DFT results

crystal	symmetry	method	result
SrAg9Sn2	#166	DFT-r2SCAN	unscreened Drude ħω_p 4.16 eV; minimum unscreened ħω_p over polarizations 3.97 eV; lowest plasmon frequency 8.78 eV; quasi-static Q_LSPR (−ε_1/ε_2) at 633 nm 1.3; fraction of incident sunlight absorbed by an opaque specimen 27 %; T_vis of a 10 nm film 32 %
TaPdAl	#107	DFT-r2SCAN	unscreened Drude ħω_p 4.13 eV; minimum unscreened ħω_p over polarizations 3.72 eV; lowest plasmon frequency 17.86 eV; interband absorption edge 0.44 eV; fraction of incident sunlight absorbed by an opaque specimen 45 %; T_vis of a 10 nm film 21 %